First-principles data

Hf₂ZrSn₂S₁₀ [No. 164] by optB88-vdW => hole mass (harmonic mean over directions) 1.039 m_e
NaNbS₂ [No. 187], -3% biaxial strain in the (0001) plane by r²SCAN+D3(BJ) (remark: doubtful) => hole mass (harmonic mean over directions) 0.595 m_e
Hg₂CrAl₃O₈ [No. 166] by MS-B86bl => hole mass (harmonic mean over directions) 3.114 m_e, largest spin moment on one atom 2.910 μB
defect chalcopyrite CdAl2Se4 [I-4], +1.6% biaxial strain in the (001) plane, other dimensions held by LDA (remark: doubtful) => hole mass (harmonic mean over directions) 0.398 m_e
ZrSiC2 [P3m1], +1.5% biaxial strain in the (0001) plane by r²SCAN => hole mass (harmonic mean over directions) 0.433 m_e, energy relative to the unstrained cell 5.205 meV/atom, mean in-plane stress, positive in tension 4.115 GPa
CsO₂Cl [No. 63] by optB88-vdW => hole mass (harmonic mean over directions) 2.226 m_e
Cs₂TeAt₆ [No. 139] by GGA-PBEsol (remark: doubtful) => hole mass (harmonic mean over directions) 0.595 m_e
InGaB₂As₄ [No. 8] by r²SCAN => hole mass (harmonic mean over directions) 0.157 m_e, median energy of the optical transitions 4.237 eV
Cd₂HfZrN₄ [No. 10] by HSE06 (remark: doubtful) => hole mass (harmonic mean over directions) 0.569 m_e
Ga₂SeTe₂ [No. 44], +0.75% uniaxial strain along [100] by r²SCAN (remark: doubtful) => hole mass (harmonic mean over directions) 0.421 m_e
BaCaAg₂Te₂F₂ [No. 99] by r²SCAN => hole mass (harmonic mean over directions) 0.509 m_e
PdPtSe₂O₆ [No. 2], -2% uniaxial strain along [001] by rSCAN => hole mass (harmonic mean over directions) 2.150 m_e
tetragonal SrHfO3 [I4/mcm], -0.75% uniaxial strain along [110] by GGA-PBEsol (remark: doubtful) => hole mass (harmonic mean over directions) 2.429 m_e
OsP₄ [No. 20] by r²SCAN => hole mass (harmonic mean over directions) 0.368 m_e
CaWO₄ [No. 88], +3% biaxial strain in the (100) plane by r²SCAN => hole mass (harmonic mean over directions) 2.201 m_e, energy relative to the unstrained cell 8.786 meV/atom, mean in-plane stress, positive in tension 3.814 GPa
C₁₈H₁₆Cl₂N₄Pd [No. 2] by LDA (remark: doubtful) => hole mass (harmonic mean over directions) 7.369 m_e